First-principles data

TiTaC2 [I41/amd], interstitial H; DFT-r2SCAN (remark: in a cell of 16 atoms); binding energy of one added H atom -1.56 eV; volume that one added H atom takes up 2.9 Å³